When a substitutional W atom in diamond cubic Si (charge 0, spin 1, about Td symmetry, nucleus: Si with 3 Si at 2.36 Å and 1 W at 2.45 Å, 2.45 Å from the atom with the most spin, mean of 4 alike) is calculated with DFT-HSE06 (remark: the isotropic part lacks core polarization), the A$_{iso}$(²⁹Si) is 34.0 MHz and the b(²⁹Si) (A∥ = a + 2b) is 1.30 MHz.